compound  case  theory  remark  result
a-HfO$_{2}$ (6.7 OH/nm²)  reaction HfCl4 → HfCl3* + Cl* at a full inhibitor layer of phenylphosphonic acid (bound by PhPO3H2 + OH* → PC6H5O3* + H* + H2O; 3.3 per nm²), less one molecule per cell,, 1.19 nm² cell  HSE06-D3(BJ)//r²SCAN+rVV10  not checked against measurements; in the adsorbed product the ligand only bridges to the surface; one patch of a glass that a learned potential made  ΔE$_{r}$ for forming the adsorbed products from the non-interacting reactants -1.26 eV
amorphous TiO2 with 4.1 OH per nm²  TiCl4 adsorbed on a full inhibitor layer of acetylacetone (enol) (bound by Hacac + OH* → C5H7O2* + H2O; 2.0 per nm²), less one molecule per cell,, 1.46 nm² cell  HSE06-D3(BJ)//r²SCAN+rVV10  not checked against measurements; a better pose may have been missed; one patch of a glass that a learned potential made  adsorption energy for molecular (undissociated) adsorption, negative if favorable -1.22 eV
bare Ru(0001) surface  tris(acetylacetonato)ruthenium adsorbed on a full inhibitor layer of aniline (bound by aniline → C6H6N* + ½ H2; 1.9 per nm²), less one molecule per cell,, 1.57 nm² cell, gas at 10 Pa  transition-state theory on r²SCAN+rVV10  not checked against measurements; with estimated vibrations  log10(θ) at adsorption-desorption equilibrium for the intact molecule, 250 °C, reactions ignored 0.0
(0001)-oriented wurtzite ZnO with a hydroxyl-terminated surface carrying 5.6 bridged OH groups/nm²  reaction [C6H6N]* + MoCl5 → Cl* + [C6H6N]MoCl4 at a full inhibitor layer of aniline (bound by aniline + OH* → C6H6N* + H2O; 4.9 per nm²), less one molecule per cell,, 1.44 nm² cell  HSE06-D3(BJ)//r²SCAN+rVV10  not checked against measurements; from a constrained structure, not a true saddle; the polar slab has an unscreened field; the reference layer relaxed to a lower form  apparent barrier (transition state vs. separated reactants) 0.03 eV
a-Al$_{2}$O$_{3}$ (7.2 OH/nm²)  reaction [C6H5FN]* + MoCl5 → Cl* + [C6H5FN]MoCl4 at a full inhibitor layer of FC6H4NH2 (bound by FC6H4NH2 + OH* → C6H5NF* + H2O; 3.6 per nm²), 1.11 nm² cell, gas at 10 Pa  transition-state theory on r²SCAN+rVV10  not checked against measurements; from a constrained structure, not a true saddle; one patch of a glass that a learned potential made; the adsorbed precursor is ionized, so this holds only at about one per cell; the constraint may raise the top; the slab has a lower form; with estimated vibrations  Arrhenius E$_{a}$ of the reaction from the adsorbed state at 400 °C 1.65 eV; log10 of the prefactor of the reaction from the adsorbed state in s⁻¹ at 400 °C 10.3; log10 of the rate constant from the adsorbed state in s⁻¹ at 400 °C -2.0
bare Rh(111)  reaction MoO2Cl2 → MoOCl2* + O* at a full inhibitor layer of butanethiol (bound by BuSH → C4H9S* + ½ H2; 7.0 per nm²), 0.99 nm² cell, gas at 10 Pa  transition-state theory on optB88-vdW//r²SCAN+rVV10  not checked against measurements; an inhibitor lifts off the surface, over an unknown barrier; from a constrained structure, not a true saddle; includes a rearrangement of the surface; its electronic state is in doubt; r2SCAN+rVV10's magnetism here may be an artefact; the inhibitors move aside, over an unknown barrier; with estimated vibrations  log10 of the rate constant from the adsorbed state in s⁻¹ at 400 °C -28.3
bare W(110) surface  SiH2I2 adsorbed on a full inhibitor layer of aniline (bound by aniline → C6H6N* + ½ H2; 2.7 per nm²), less one molecule per cell,, 1.48 nm² cell  transition-state theory on optB88-vdW//r²SCAN+rVV10  not checked against measurements; with estimated vibrations  Arrhenius E$_{a}$ for molecular desorption at 400 °C 3.28 eV; 250 °C rate constant for desorption as the intact molecule, as log10(k/s⁻¹) -14.3; 400 °C rate constant for desorption as the intact molecule, as log10(k/s⁻¹) -7.3; 550 °C rate constant for desorption as the intact molecule, as log10(k/s⁻¹) -2.8
methylated a-SiO$_{2}$ representing SiOCH, with surface densities of 2.8 nm⁻² for Si-CH$_{3}$ and 1.4 nm⁻² for OH  bis(N,N'-diisopropylacetamidinato)manganese adsorbed on a full inhibitor layer of (dimethylamino)trimethylsilane (bound by SiMe3(NMe2) + H* → SiC3H9* + C2H7N; 0.7 per nm²), 1.45 nm² cell, gas at 10 Pa  transition-state theory on ωB97M-V//r²SCAN+rVV10  not checked against measurements; one patch of a glass that a learned potential made; the slab may have a lower form; with estimated vibrations  log10(θ) at adsorption-desorption equilibrium for the intact molecule, 250 °C, reactions ignored -6.0
amorphous MoO$_{3}$ with an OH density of 4.1 nm⁻², as a model of native Mo oxide  MoCl5 adsorbed on a full inhibitor layer of (dimethylamino)trimethylsilane (bound by SiMe3(NMe2) + H* → SiC3H9* + C2H7N; 2.7 per nm²), less one molecule per cell,, 1.46 nm² cell, gas at 10 Pa  transition-state theory on optB88-vdW//r²SCAN+rVV10  not checked against measurements; one patch of a glass that a learned potential made; with estimated vibrations  log10(θ) at adsorption-desorption equilibrium for the intact molecule, 400 °C, reactions ignored -4.2
Cu2O(100) with 5.6 bridging OH per nm² (a model of copper's native oxide), carrying the product of O-H* + Mo(NtBu)2(NMe2)2 → O-Mo(NtBu)2(NMe2)* + HNMe2  H2 adsorbed, 1.43 nm² cell, gas at 10 Pa  transition-state theory on rev-vdW-DF2//r²SCAN+rVV10  not checked against measurements  log10(θ) at adsorption-desorption equilibrium for the intact molecule, 250 °C, reactions ignored -8.0
clean TiN(100) surface  reaction RuCpEt(CO)2 → Ru(C5H5)(CO)2* + Et* (RuCpEt(CO)2 = dicarbonyl(cyclopentadienyl)(ethyl)ruthenium) at a full inhibitor layer of bis(dimethylamino)dimethylsilane (bound by SiMe2(NMe2)2 → SiC4H12N* + C2H6N*; 1.1 per nm²), 1.78 nm² cell  optB88-vdW//r²SCAN+rVV10  not checked against measurements; its electronic state is in doubt; other bonds change too; the inhibitors move aside, over an unknown barrier  apparent barrier (transition state vs. separated reactants) 0.59 eV; activation energy from the adsorbed state 1.54 eV; ΔE$_{TS}$, inhibited minus uninhibited surface, each at its best site 0.88 eV; ΔE$_{r}$ for forming the adsorbed products from the non-interacting reactants -0.48 eV
bare Cu(111) surface  reaction Ir(MeCp)(chd) → C12H14Ir* + H* (by C-H scission; Ir(MeCp)(chd) = (1,3-cyclohexadiene)(methylcyclopentadienyl)iridium), 0.88 nm² cell  RPBE//r²SCAN+rVV10  r2SCAN+rVV10 missed its lab check on barriers  activation energy from the adsorbed state 1.78 eV; apparent barrier (transition state vs. separated reactants) 2.26 eV
Si(100)-(2×1), with one H on each dimer atom, carrying the product of Ru(chd)(CO)3 → Ru(chd)(CO)2* + CO  reaction RuH(chd)(CO)2* + H2 → RuH(chd)(CO)(H2)* + CO, 1.18 nm² cell  r²SCAN+rVV10  not checked against measurements; an unconfirmed saddle; other bonds change too; the saddle may be that of another motion  activation energy from the adsorbed state 1.78 eV; apparent barrier (transition state vs. separated reactants) 1.72 eV
distorted cubic TaN(100), bare  reaction MoO2Br2 → MoO2Br* + Br*, 1.54 nm² cell, gas at 10 Pa  transition-state theory on rev-vdW-DF2//r²SCAN+rVV10  this method missed its lab check on sticking probabilities; a structure isn't fully relaxed; its electronic state is in doubt; other bonds change too; the ideal slab's distortion is peculiar to this cell; the product can fall back, so it assumes a further step that takes 1 s  lg(r$_{net}$ / s⁻¹) per site, competing pathways excluded, T = 150 °C -3.7; lg(r$_{net}$ / s⁻¹) per site, competing pathways excluded, T = 250 °C -2.8; lg(r$_{net}$ / s⁻¹) per site, competing pathways excluded, T = 350 °C -2.3; lg(r$_{net}$ / s⁻¹) per site, competing pathways excluded, T = 450 °C -1.9
hydroxylated ($\bar{1}$11) surface of monoclinic ZrO$_{2}$, with 4.5 bridging OH groups per nm²  reaction [C4H10O3P]H* + Hf(NMe2)4 → [C4H10O3P]Hf(NMe2)3* + HNMe2 (Hf(NMe2)4 = tetrakis(dimethylamido)hafnium) at a full inhibitor layer of butylphosphonic acid (bound by BuPO3H2 + OH* → PC4H10O3* + H2O; 4.5 per nm²), less one molecule per cell,, 1.33 nm² cell, gas at 10 Pa  transition-state theory on ωB97M-V//r²SCAN+rVV10  not checked against measurements; a chelated product may be lower; the reference layer relaxed to a lower form; the top may be a constrained point on the way into the layer; with estimated vibrations  lg(r$_{net}$ / s⁻¹) per site, competing pathways excluded, T = 150 °C 4.0; lg(r$_{net}$ / s⁻¹) per site, competing pathways excluded, T = 250 °C 2.9; lg(r$_{net}$ / s⁻¹) per site, competing pathways excluded, T = 350 °C 1.8
wurtzite CoO(0001) with 5.7 bridging OH per nm² (a model of cobalt's native oxide)  reaction C3H9OSi* + H2 → C3H10OSi + H* at a full inhibitor layer of (dimethylamino)trimethylsilane (bound by SiMe3(NMe2) + H* → SiC3H9* + C2H7N; 2.8 per nm²), 1.40 nm² cell, gas at 10 Pa  transition-state theory on HSE06-D3(BJ)//r²SCAN+rVV10  r2SCAN+rVV10 missed its lab check on layers' densities and losses  log k$_{b}$ (base 10, backward reaction, s⁻¹) at 250 °C 11.9; k$_{B}$ T² d ln k$_{des}$/dT for the gaseous product at 250 °C 1.04 eV; decadic logarithm of the rate constant for release of the gaseous product from the surface in s⁻¹ at 250 °C 8.2; log10 of the probability of reaction per gas-surface collision at 250 °C -13.3